Computed values

At the HISS level, the (001) surface plane of ScZrGe [No. 129] (15.0 Å film) shows a work function φ of 3.11 eV. According to PBEsol, BaCuAsS4 [I-4] has a Hill-averaged shear modulus G_H of 12.75 GPa, a modulus of elasticity (Hill average) of 33.66 GPa, an elastic tensor component C11 of 58.63 GPa and an elastic tensor component C12 of 18.76 GPa. According to PBEsol, substitutional Mg on the Co site (Mg_{Co}) in D019 WCo₃ [No. 194] (1 in 18) has a D(E) averaged from about 0.4 eV below to about 0.4 eV above E_F of 0.829 states/eV per atom, a degree of spin polarisation around E_F of -2.25 %, a net μ_spin per cell of 1.975 μ_B and a largest single-site spin moment (m_max) of 0.293 μ_B. According to r²SCAN, Rh2CoCu2Al5 [Amm2] (remark: doubtful) has a Hill-averaged shear modulus G_H of 71.36 GPa, a modulus of elasticity (Hill average) of 187.7 GPa, an isotropic Poisson ratio (VRH) of 0.315, a longitudinal wave velocity of the polycrystalline aggregate of 6.226 km s⁻¹, a polycrystalline transverse sound velocity of 3.236 km s⁻¹ and a θ_D^el of 460.5 K. At the r²SCAN level, substitutional Nb on the W site (Nb_{W}) in B2 WMo [No. 221] (12.5% Nb) shows a D(E) averaged from about 0.4 eV below to about 0.4 eV above E_F of 0.473 states/eV per atom. At the r²SCAN level, a neutral Ge-on-As antisite in Hf6GeAs2 [P31m] (27-atom cell, from the pure elements) shows a defect formation enthalpy ΔH_f of 0.35 eV. At the PBEsol level, WNiIrCo [No. 40] shows a mean Ni–neighbor distance (12 nearest neighbors) of 2.601 Å. At the HSE06 level, substitutional Pd on the Bi site (Pd_{Bi}) in Bi₂O₂Te [No. 139] (1 in 10) shows an energy of substitution of 0.51 eV. At the LDA level, the (010) surface plane of LiTlZnSe₂ [No. 12] (8.3 Å film) shows a conduction band minimum below the vacuum level of 3.28 eV. According to PBEsol, Zr₃SnN [No. 63] has a θ_D^el of 386.2 K. According to r2SCAN+rVV10, a neutral Mn vacancy defect (Vac_{Mn}) (next to 2 Co, 4 Ni and 6 Pd) in Mn₂CoPd₂Ni₃ [No. 25] (32-atom cell, from the pure elements) (remark: doubtful: it includes the strain energy of another functional's geometry) has a defect formation enthalpy ΔH_f of 2.62 eV. At the PBEsol level, K3F2Br [Immm] shows a K_0 of 22 GPa. According to PBEsol, Fe4Co [Fmmm] has a formation energy of 0.01 eV per atom. At the TM level, a neutral Ga vacancy defect (Vac_{Ga}) in Sr₃GaO [No. 221] (40-atom cell, from the pure elements) (remark: doubtful: it includes the strain energy of another functional's geometry) shows a defect formation enthalpy ΔH_f of 1.17 eV. At the PBEsol level, a (101)-oriented film of BaCaAsF (about 8 Å thick (on the ordered crystal's own axes), with Cd for the outermost Ca) shows an average nearest-neighbor distance of 2.656 Å, a z_max − z_min of the atomic positions of 7.483 Å and a nearest-neighbor distance between a substituted site and the rest of the film of 2.722 Å. According to r2SCAN+D3(BJ), Hf₆In₂S [No. 225] has a mean atomic volume of 21.2 Å³/atom. According to LDA, K2Mg2Si2O7 [P-31m] (remark: doubtful: it includes the strain energy of another functional's geometry) has a formation energy of -2.97 eV per atom. At the HISS level, Y₃CuAl₃Si₂ [No. 189] shows a D(E) averaged from about 0.2 eV below to about 0.2 eV above E_F of 0.331 states/eV per atom. At the r²SCAN level, a neutral As-on-P antisite (site 1 of 2) in Ga4PAs3 [Cm] (32-atom cell, from the pure elements) shows a defect formation enthalpy ΔH_f of 0.11 eV. At the r²SCAN level, the (001) surface plane of AgCu₃In [No. 2] (12.1 Å film) (remark: doubtful: it includes the strain energy of another functional's geometry) shows a surface energy σ of 1.01 J m-2. At the HISS level, a neutral Ba-on-Mg antisite in BaMg2AuZn [I4mm] (25-atom cell) shows a D(E) averaged from about 0.4 eV below to about 0.4 eV above E_F of 0.547 states/eV per atom. According to vdW-DF-C09, the (11-20) surface plane of PdNi₅ [No. 187] (7.6 Å film) has a D(E) averaged from about 0.2 eV below to about 0.2 eV above E_F of 1.706 states/eV per atom, a degree of spin polarisation around E_F of -80.35 % and a largest single-site spin moment (m_max) of 0.812 μ_B. According to rMS-RPBEl, the (010) surface plane of CaIr₂B₂ [No. 70] (4.6 Å film) (remark: doubtful: it includes the strain energy of another functional's geometry) has a surface energy σ of 1.83 J m-2. According to LDA, Si substituting for Al (next to 6 Al, 2 Ir and 5 Pd) in IrPd3Al4 [R3] (1 in 16) (remark: doubtful: it includes the strain energy of another functional's geometry) has an energy of substitution of 0.29 eV.